Computed values

crystal & symmetry & system & functional & remark & relaxation volume (charge -1, Fermi level at the valence band top) [Å³] & relaxation volume (charge -1, Fermi level at the conduction band bottom) [Å³] \\
\hline
InGaZnO4 & P2/m & Ag on Ga's site, with its cations ordered, in its lowest form at each charge & r2SCAN meta-GGA & not checked against measurements & 8.5 & 5.3 \\